DFT results

ordered PbSe0.8Te0.2 [Immm, no. 71] was studied in LDA (remark: doubtful: it includes the strain energy of another functional's geometry), where its formation energy equals -0.5 eV/atom. Within PBEsol, Pt7Sb2Sn [I4/mmm, no. 139] is found to have a formation energy of -0.3 eV/atom. Within HSE06, NbPt6Ni2 [C2/m] (remark: doubtful: it includes the strain energy of another functional's geometry) is found to have a formation energy of -0.4 eV/atom. In2Ga4Te5Se [Cm] was studied in LDA (remark: doubtful: it includes the strain energy of another functional's geometry), where its formation energy equals -0.3 eV/atom. Within LAK, BiCsHIn [P3m1, no. 156] (remark: doubtful: it includes the strain energy of another functional's geometry) is found to have a formation energy of -0.4 eV/atom. Within MACE-MPA-0 (machine-learned potential), Ca2In3 [Fdd2, no. 43] is found to have a formation energy of -0.4 eV/atom. CaMg6Zn6 [P6/mmm] was studied in GAM (remark: doubtful: it includes the strain energy of another functional's geometry), where its formation energy equals 0.0 eV/atom. Within MS-PBEl, BiFe2LaO6 [R32, no. 155] is found to have a formation energy of -1.7 eV/atom. ordered MnCoSi0.25Ge0.75 [Pm, no. 6] was studied in PBEsol, where its formation energy equals -0.3 eV/atom. BNZr2 [Cmcm, no. 63] was studied in MACE-MPA-0 (machine-learned potential), where its formation energy equals -1.3 eV/atom. Within SevenNet-l3i5 (machine-learned potential), Ni4Pd [I4/m, no. 87] is found to have a formation energy of 0.0 eV/atom. Within rev-vdW-DF2, Al2Br6Pb [R3, no. 146] is found to have a formation energy of -1.2 eV/atom. Within PET-OMat-S+D3(BJ) (machine-learned potential), Au2AlGaS4 [I222] is found to have a formation energy of -0.6 eV/atom. Within PET-OMat-S (machine-learned potential), Cs2MgSi [Cmcm, no. 63] is found to have a formation energy of 0.1 eV/atom. ordered Ga0.5In0.5As [Pmc2_1, no. 26] was studied in HSE06, where its formation energy equals -0.4 eV/atom. Mg7Pt2Au2 [Imm2] was studied in optB88-vdW (remark: doubtful: it includes the strain energy of another functional's geometry), where its formation energy equals -0.7 eV/atom.